Simulation summary

Compound & Space group & System & Theory & Remark & Surface energy per unit area [J/m2] & experiment \\
\hline
RbAu & Cmcm & (010) surface & DFT (r2SCAN) & - & 0.14 & - \\
3C-SiC & F-43m & (100) surface & DFT (r2SCAN) & may be polar & 3.57 & SiC (hexagonal, P63mc): mean surface energy 3 J/m² \\
TiCrAs & P-62m & (11-22) surface & DFT (r2SCAN) & - & 1.62 & - \\
W5Si3 & I4/mcm & (001) surface & DFT (r2SCAN) & - & 2.43 & - \\
Fe2O5 & Imm2, no. 44 & (101) face & r2SCAN+U & - & 0.24 & - \\
MgBeAl4Si2N8 & P1 & (1-10) surface & DFT (r2SCAN) & may be polar & 2.19 & - \\
Ti2TcO6 & Imm2 & (011) surface & DFT (r2SCAN) & - & 0.84 & - \\
PrMn2GeSi & I4mm & (104) surface & DFT (r2SCAN) & - & 1.28 & - \\
Ga6HgGeAs8 & F-43m, no. 216 & (110) face & DFT (r2SCAN) & - & 0.58 & - \\
Zn2AuInO4 & R-3m & (11-20) surface & DFT (r2SCAN) & - & 1.08 & - \\
VTiNd2O6 & C2/c, no. 15 & (100) face & DFT (r2SCAN) & perhaps lowered by a distortion & 1.42 & - \\
SnTeS4 & P-3m1, no. 164 & (0001) face & r2SCAN+rVV10 & - & 0.14 & - \\
In2Tl2Se3 & P2_1/c, no. 14 & (010) face & r2SCAN+rVV10 & - & 0.48 & - \\
Sn3MoNb12 & Pmmm, no. 47 & (102) face & DFT (r2SCAN) & - & 2.30 & - \\
Fe2Mn6Nb3Zr & P3m1, no. 156 & (01-12) face & DFT (r2SCAN) & - & 2.41 & - \\
PdMgCa4Si2 & I4/mcm, no. 140 & (211) face & DFT (PBEsol) & - & 0.81 & - \\